tetragonal Hg2GeSiAs4 in I-4; GGA-PBEsol; frequency of the lowest Γ-point optical mode (negative values denote imaginary frequencies): 24.20 1/cm